Within r2SCAN+rVV10, the reaction O-[C3H9Si]* + MoO2Cl2 → O-MoOCl2(O[C3H9Si])* at a full inhibitor layer of (dimethylamino)trimethylsilane (bound by SiMe3(NMe2) + H* → SiC3H9* + C2H7N; 3.1 per nm²), less one molecule per cell, on hydroxylated monoclinic HfO2(-111) slab with a terminal OH density of 2.3 nm⁻² and a bridging OH density of 2.3 nm⁻² (1.31 nm² supercell) (remark: not checked against measurements; the reference layer relaxed to a lower form) is found to have a reaction energy (from the separated reactants to the adsorbed products) of -2.11 eV.
Within r2SCAN+rVV10, the reaction ZrCp(NMe2)3 → Zr(NMe2)3* + C5H5* (ZrCp(NMe2)3 = (cyclopentadienyl)tris(dimethylamido)zirconium) on clean (100)-oriented TiN surface (1.16 nm² supercell) (remark: this method missed its lab check on barriers; from a constrained structure, not a true saddle) is found to have a transition-state energy (relative to the separated reactants) of -1.26 eV.